When Te6 V2 Zr1 [C2/m, no. 12] is calculated with rVV10, the min. optical phonon freq. at Γ (imag. as negative) is 48.65 cm-1.

We ran SOGGA on the (110) surface of VHfTaC3 [I4mm] (6.6 Å film) and found that its density of states within about 0.2 eV of the Fermi energy is 0.363 states/eV per atom.

We ran DFT (PBEsol) on Ag3 Au1 La3 [Imm2, no. 44] and found that its min. optical phonon freq. at Γ (imag. as negative) is 34.09 cm-1.

We ran HSE06 hybrid DFT on the (101) Ba1 In2 Te4 surface [P4/nbm, no. 125] (5.4 Å thin film) and found that its calculated band-gap energy is 2.4 eV.